Calculated properties

| formula | space group | method | alloy formation enthalpy from the I4/mmm parent compounds Sr$_{2}$TeH$_{2}$ and Sr$_{2}$SeH$_{2}$ [meV atom⁻¹] |
|---|---|---|---|
| Sr$_{4}$TeSeH$_{4}$ | P2/m | HSE06 | 10.67 |
| Sr$_{8}$Te$_{3}$SeH$_{8}$ | C2/m | r²SCAN | 6.299 |